Simulation summary

r²SCAN+SOC predicts that a 2D slab of WSSe has an E_vac − E_CBM of 3.89 eV.
r²SCAN+SOC predicts that the (110) facet of tantalum sulfide (Ta2S3) in P2_1/m (film thickness 5.7 Å) has an E_vac − E_CBM of 4.45 eV.
HSE06 predicts that the (110) facet of La2AgP2O in C2/m (film thickness 4.0 Å) has an E_vac − E_CBM of 1.93 eV.
HSE06 predicts that the (10-10) facet of calcium tin telluride (CaSn2Te3) in P-3m1 (film thickness 15.4 Å) has an E_vac − E_CBM of 3.91 eV.
PBEsol predicts that the (11-20) facet of magnesium zinc phosphide (MgZn2P2) in P-3m1 (film thickness 5.9 Å) has an E_vac − E_CBM of 4.35 eV.
rMS-RPBEl gives a 2D slab of ordered Sb2S1.5Te1.5 in P2/m (2-layer-thick film) (remark: doubtful: the cells may differ in a second way, such as a distortion that only some of them made, so their differences needn't come from the stated change) an E_vac − E_CBM of 4.67 eV.
r2SCAN predicts that the (010) facet of Mg2Cd2S3Se in Cm (film thickness 4.1 Å) has an E_vac − E_CBM of 3.31 eV.
LDA predicts that the (010) surface of Hg3Zn2SeTe4 in Imm2 (8.9 Å film) has an E_vac − E_CBM of 4.33 eV.
PBEsol gives the (010) facet of silver gold gallium fluoride (Ag2AuGaF6) in C2/m (film thickness 12.8 Å) an E_vac − E_CBM of 5.10 eV.
HSE06 gives the (010) facet of BaO6Cl2 in Fdd2 (film thickness 13.3 Å) an E_vac − E_CBM of 1.06 eV.
rVV10 gives a 2D slab of CaMgP2Se6 in R3 (1L nanosheet) an E_vac − E_CBM of 4.25 eV.
HSE06 predicts that the (11-20) facet of NaGeBiTe3 in P3m1 (film thickness 10.8 Å) has an E_vac − E_CBM of 3.79 eV.
HSE06 gives the (100) facet of magnesium tin antimonide (MgSn2Sb2) in Cmc2_1 (film thickness 4.7 Å) (remark: doubtful: this k-mesh is coarse for a metal) an E_vac − E_CBM of 3.73 eV.
HISS+SOC predicts that the (11-20) facet of lanthanum zinc platinum oxide (La2ZnPtO6) in R-3 (film thickness 8.5 Å) has an E_vac − E_CBM of 4.03 eV.
LDA predicts that the (11-20) surface of CsNiBr3 in P63/mmc (14.8 Å film) has an E_vac − E_CBM of 4.76 eV.
PBEsol gives the (100) surface of In4GaP2As3 in C2 (9.3 Å film) an E_vac − E_CBM of 3.82 eV.